Computed values

According to DFT-r2SCAN, an interstitial boron atom (B_i) in titanium carbide (Fm-3m, no. 225) (energetically preferred site, B with 4 C and 4 Ti neighbors) has a B LVM energy (lowest of 3 modes, fixed host) of 85 meV, a ħω_2 of B in the frozen host (ω_1 ≤ ω_2 ≤ ω_3) of 85 meV and a highest vibrational mode energy ħω of B (host atoms fixed) of 85 meV.
At the DFT-r2SCAN level, B_i migration in titanium trialuminide (I4/mmm, no. 139) ((001) in-plane diffusion, highest-lying saddle configuration, boron neighboured by 4 Al and 2 Ti) shows a ħω of B (softer of two modes perpendicular to the path, fixed host) of 60 meV and a ħω of B (stiffer of two modes perpendicular to the path, fixed host) of 103 meV.
At the DFT-r2SCAN level, B trapped at a vacancy of Ta in TaC (Fm-3m) (B next to 3 C) shows a B LVM energy (lowest of 3 modes, fixed host) of 65 meV, a ħω_2 of B in the frozen host (ω_1 ≤ ω_2 ≤ ω_3) of 82 meV and a highest vibrational mode energy ħω of B (host atoms fixed) of 82 meV.
At the DFT-r2SCAN level, an interstitial boron atom (B_i) in cobalt aluminide (Pm-3m, no. 221) (energetically preferred site, B with 2 Co and 4 Al neighbors) (remark: run without spin, though r2SCAN would give the crystal moments) shows a B LVM energy (lowest of 3 modes, fixed host) of 75 meV, a ħω_2 of B in the frozen host (ω_1 ≤ ω_2 ≤ ω_3) of 75 meV and a highest vibrational mode energy ħω of B (host atoms fixed) of 129 meV.
According to DFT-r2SCAN, the bound B–vacancy pair, with the vacancy on the N site, in tantalum nitride (P-6m2, no. 187) (boron with 6 Ta in its first coordination shell) has a B LVM energy (lowest of 3 modes, fixed host) of 85 meV, a ħω_2 of B in the frozen host (ω_1 ≤ ω_2 ≤ ω_3) of 85 meV and a highest vibrational mode energy ħω of B (host atoms fixed) of 97 meV.